Q: What does PBE+U give for CdCo2O3 (space group P21/m)?
A: The average volume per atom is 15.3 Å3/atom.

Task: estimate the DFT (PBEsol) result for orthorhombic Fe<sub>2</sub>CS (space group No. 26).
Answer: calculated band gap 0.00 eV